An In atom (neighbours O at 2.05, 2.11, 2.13, 2.13, 2.16 and 2.39 Å; nearest metal Ga at 3.10 Å; 4.7 Å from the defect) at an O vacancy holding one H (charge 0; as H on metal; the missing O was bonded to 2 In and 1 Ga; nearest metals Ga at 1.8 Å, In at 2.2 Å, In at 2.3 Å, Ga at 3.0 Å and Ga at 3.4 Å) in amorphous In-Ga oxide (In:Ga = 1:2) was studied in r²SCAN (remark: a learned potential made the glass; this form is never the stable one in HSE06), where its net s spin on the atom (in its PAW sphere) equals 0.002 electrons, its net p spin on the atom (in its PAW sphere) equals 0.001 electrons and its net d spin on the atom (in its PAW sphere) equals 0.001 electrons.

Within PBE0-D3(BJ)//ωB97X-D3(BJ), the gas-phase dissociative ionization e⁻ + Mo(CO)2(N2) → Mo(CO)2 + N2⁺ + 2 e⁻ (remark: not checked against measurements; a ground state's spin is unsure) is found to have a thermochemical threshold energy at 0 K of 17.11 eV.

Within r²SCAN+rVV10, the etch step *RuCl + *Cl → RuCl2(g) (the Ru is an adatom, and takes Cl from the terrace) on Cl-covered Ru(0001) (1.0 Cl atoms per nm² on the terrace) (cell area 1.01 nm²) (remark: not checked against measurements; a higher saddle may lie on the way) is found to have an activation barrier of 0.56 eV and a reverse barrier (from the adsorbed products) of 0.39 eV.

An O atom (bonded to Mo) of intact adsorbed MoOCl4 on α-cristobalite SiO2(101) with 4.9 single silanols per nm² (coverage 0.61 per nm²) was studied in PBEsol ΔSCF on r²SCAN+rVV10 geometries (remark: not checked against measurements), where its core-level O 1s binding-energy shift (relative to O bonded to Mo in gaseous MoOCl4) equals -1.19 eV.

gaseous Mo(CO)(CNMe) (name: carbonyl(methyl isocyanide)molybdenum) was studied in B2GP-PLYP-D3(BJ)//ωB97X-D3(BJ) (remark: a ground state's spin is unsure), where its vertical ionization energy equals 6.65 eV.

Within transition-state theory on HSE06-D3(BJ)//r²SCAN+rVV10, the ligand transfer F* + SiCl3(CH3) → Cl* + SiFCl2(CH3), which hands Cl to the added Al atom (originally bonded to 5 F) on defective α-AlF3(01-12) surface with one AlF3 added as an ad-unit (cell area 1.92 nm²) (remark: r2SCAN+rVV10 missed its lab check on barriers; a lower path may exist; the barrier may be largely the molecule's release from another site) is found to have a log10 of the rate of crossing the barrier in s⁻¹ (from the gas at 1 Torr, per free site, 150 °C) of -10.5, a log10 of the rate of crossing the barrier in s⁻¹ (from the gas at 1 Torr, per free site, 250 °C) of -8.4, a log10 of the rate of crossing the barrier in s⁻¹ (from the gas at 1 Torr, per free site, 350 °C) of -7.0, a log10 of the rate constant of crossing the barrier in s⁻¹ (from the adsorbed state, 150 °C) of -6.7, a log10 of the rate constant of crossing the barrier in s⁻¹ (from the adsorbed state, 250 °C) of -3.1 and a log10 of the rate constant of crossing the barrier in s⁻¹ (from the adsorbed state, 350 °C) of -0.7.

Within rev-vdW-DF2, IrF6 adsorbed on Ir(111) (remark: this method missed its lab check on binding energies) is found to have a harmonic free energy of adsorption at 10 Pa (200 °C) of -1.12 eV, a harmonic free energy of adsorption at 10 Pa (300 °C) of -0.88 eV and a harmonic free energy of adsorption at 10 Pa (400 °C) of -0.64 eV.

the reaction H2* → 2 H* on Si-terminated HfSi(210) (axes b < c < a) was studied in harmonic transition-state theory on r²SCAN+rVV10//rev-vdW-DF2 (remark: the same calculation in rev-vdW-DF2 missed its lab check on barriers), where its log10 of the forward rate constant in s⁻¹ (200 °C) equals 7.2, its log10 of the forward rate constant in s⁻¹ (300 °C) equals 8.1, its log10 of the forward rate constant in s⁻¹ (400 °C) equals 8.7, its log10 of the backward rate constant in s⁻¹ (300 °C, per site at unit coverages) equals 7.4 and its log10 of the reaction probability per collision from the gas (300 °C) equals -3.0.

B2 AlIr (Pm-3m, No. 221) (single-crystalline, (110) top surface, I ∥ [001], specularity parameter p = 0 at all surfaces) was studied in r²SCAN + a Boltzmann size-effect model (remark: not checked against measurements; its bulk resistivity comes from a calculation that missed its lab check), where its square-wire resistivity at 295 K (5 nm wide) equals 62.1 μΩ cm, its square-wire resistivity at 295 K (10 nm wide) equals 33.7 μΩ cm and its square-wire resistivity at 295 K (20 nm wide) equals 19.1 μΩ cm.

Within r²SCAN+rVV10, the reaction OH* + CF3COOH → O2CCF3* + H2O (surface group's replacement) on hydroxylated anatase TiO2(001), OH_t density = 4.7 nm⁻² (t = terminal) (surface supercell of 1.28 nm²) (remark: the saddle covers only a later part of the step) is found to have a Bader charge of the reacting Ti atom at the transition state of 2.31 e and a Bader charge of the reacting H atom at the transition state of 0.64 e.

Within transition-state theory on ωB97M-V//r²SCAN+rVV10, bis(ethylcyclopentadienyl)ruthenium adsorbed on a full inhibitor layer of butylphosphonic acid (bound by BuPO3H2 + OH* → PC4H10O3* + H2O; 3.3 per nm²) on a-HfO2 (6.7 OH/nm²) (in-plane cell area 1.19 nm², pressure of the gas 10 Pa) (remark: not checked against measurements; one patch of a glass that a learned potential made; with estimated vibrations) is found to have a log10 of the equilibrium fractional coverage by the intact molecule, ignoring reactions (250 °C) of -6.2.

the coincidence interface of Ru(0001) with N-terminated TiN(111) (commensurate 16:13 interface supercell, rotated 13.9°, TiN strained 0.3%/0.3%) was studied in r²SCAN (remark: an idealized interface), where its shortest Ru-N distance across the interface equals 2.00 Å and its shortest Ru-Ti distance across the interface equals 2.84 Å.